Crystal	Space group	Functional	Calculated band gap [eV]
orthorhombic W2Ru	#65	r2SCAN+D3(BJ)	0.0